Simulation summary

the gas-phase ligand exchange Rh(cod)Cp + Al(CH3)3 → Rh(CH3)(cod) + Al(CH3)2Cp, cod: 1,5-cyclooctadiene by ωB97X-D3(BJ) => r(Rh–C) of the reacting bond in the first reactant 2.22 angstrom, Mayer bond index for the Rh-C bond that reacts in the first reactant 1.81, Hirshfeld partial charge on the Rh atom of the first reactant 0.35 e, reacting Al-C bond distance in reactant 2 1.96 angstrom, MBO of the reacting Al–C bond in reactant 2 1.05, charge on the aluminum centre in the second reactant by Hirshfeld partitioning 0.59 e
transition state for the protolysis reaction Rh(CH<sub>2</sub>CHCH<sub>2</sub>)<sub>3</sub> + (CH<sub>3</sub>)<sub>3</sub>CNH<sub>2</sub> → Rh((CH<sub>3</sub>)<sub>3</sub>CNH)(CH<sub>2</sub>CHCH<sub>2</sub>)<sub>2</sub> + CH<sub>3</sub>CHCH<sub>2</sub> in the gas phase, on the singlet potential energy surface by ωB97X-D3(BJ) => length of the breaking Rh–C bond 2.36 angstrom, Rh-C Mayer bond order (breaking bond) 0.65, length of the breaking H–N bond 1.45 angstrom, H-N Mayer bond order (breaking bond) 0.28, forming Rh–N bond length 2.11 angstrom, BO_Mayer(Rh–N) of the forming bond 0.50
transition state of the gas-phase protolysis RhCp(CO)2 + HCOOH → Rh(HCOO)(CO)2 + CpH, on the singlet potential energy surface by ωB97X-D3(BJ) => length of the breaking Rh–C bond 2.35 angstrom, Rh-C Mayer bond order (breaking bond) 0.78, length of the breaking H–O bond 1.23 angstrom, H-O Mayer bond order (breaking bond) 0.45, forming Rh–O bond length 2.11 angstrom, BO_Mayer(Rh–O) of the forming bond 0.34
first-order saddle point on the gas-phase protolysis pathway from Rh(CH<sub>2</sub>CHCH<sub>2</sub>)<sub>3</sub> + N<sub>2</sub>H<sub>4</sub> to Rh(CH<sub>2</sub>CHCH<sub>2</sub>)<sub>2</sub>(NH<sub>2</sub>NH) + CH<sub>3</sub>CHCH<sub>2</sub>, on the singlet potential energy surface by ωB97X-D3(BJ) => length of the breaking Rh–C bond 2.30 angstrom, Rh-C Mayer bond order (breaking bond) 0.77, length of the breaking H–N bond 1.39 angstrom, H-N Mayer bond order (breaking bond) 0.32, forming Rh–N bond length 2.07 angstrom, BO_Mayer(Rh–N) of the forming bond 0.62
gaseous Rh(C5Me5)⁻, quartet, anion of: (pentamethylcyclopentadienyl)rhodium by ωB97X-D3(BJ) => distance from central Rh to ligand C 2.294 angstrom
reactant complex of the gas-phase ligand exchange Rh(C2H4)2Cp + AlCl3 → Rh(C2H4)2Cl + AlCpCl2, singlet spin state by ωB97X-D3(BJ) => Rh-C bond length (bond that breaks during the reaction) 2.19 angstrom, Rh–C Mayer BO (bond cleaved in the reaction) 2.25, Al-Cl bond length (bond that breaks during the reaction) 2.15 angstrom, Al–Cl Mayer BO (bond cleaved in the reaction) 1.05, d(Rh–Cl) for the bond formed by the reaction 3.76 angstrom, Mayer bond order for the rhodium–chlorine bond established in the course of the reaction 0.03
transition state of the gas-phase protolysis Rh(cod)Cp + N2H4 → Rh(NH2NH)(cod) + CpH, singlet path; cod: 1,5-cyclooctadiene by ωB97X-D3(BJ) => length of the breaking Rh–C bond 2.39 angstrom, Rh-C Mayer bond order (breaking bond) 0.68, length of the breaking H–N bond 1.58 angstrom, H-N Mayer bond order (breaking bond) 0.19, forming Rh–N bond length 2.02 angstrom, BO_Mayer(Rh–N) of the forming bond 0.74